Computed values

Calculations on In4Ga2P5As (#6) with RPBE yield a calculated band gap E_g of 0.46 eV.
With r2SCAN meta-GGA, we obtain for La3Ru8B6 (Fmmm) (+1.8% shear strain between [100] and [001]) a mean nearest-neighbor separation of 2.320 Å, a shortest La nearest-neighbour distance of 3.056 Å and a maximum distance from La to its first-shell neighbors of 3.734 Å.
With DFT (PBEsol), we obtain for PdPtCl4 (Pc) a compression modulus of 9 GPa.
With DFT (PBEsol), we obtain for anatase hafnium dioxide (#141) a heat of formation of -3.65 eV/atom. Measurements on HfO2 (phase not stated) find a formation enthalpy of -1118 kJ/mol.